RPBE//rev-vdW-DF2 predicts that additional I adatom on Ni/Si-terminated NiSi(111) already covered with 5.2 I per nm² (1.16 nm² cell) (remark: the same calculation in rev-vdW-DF2 missed its lab check on clean surfaces; the layer rearranges into a higher form than its reference, and a lower one may exist) has an energy of adsorption (negative = exothermic) of -0.97 eV and a change in adsorption energy relative to the clean surface (positive = weaker binding) of 1.36 eV.
rev-vdW-DF2 predicts that HI adsorbed on Ru(0001) precovered with 1.3 dmpd per nm² (1.59 nm² cell, dmpd: 2,4-dimethylpentadienyl) (remark: this method missed its lab check on clean surfaces; an adsorbed state may be short-lived) has an energy of adsorption (negative = exothermic) of -0.82 eV.
r2SCAN+rVV10 gives CF₄/GaN(0001) with OH and H₂O on the top-layer Ga atoms in a 3:1 ratio (coverage 0.95 per nm², intact) (remark: not checked against measurements; the slab has an unscreened polarization field; the surface is metastable, as it has a lower form) an adsorption energy, defined as E(adsorbate/surface) − E(surface) − E(free adsorbate) of -0.23 eV.
RPBE//rev-vdW-DF2 gives CH₃OH surface species on a Ni₂Al₃(10-11) slab with aluminum termination (remark: the same calculation in rev-vdW-DF2 missed its lab check) an energy of adsorption (negative = exothermic) of -0.46 eV and a formation energy referenced to gas-phase CH₄, H₂O and H₂ of 0.83 eV.